ωB97X-D3(BJ) predicts that gaseous P(NH2) (name: amidophosphorus) (remark: a ground state's spin is unsure) has an interatomic distance d(P-N) of 1.691 Å.